La1 Pt3 Si2 in C2/m by r²SCAN => bulk elastic modulus 150 GPa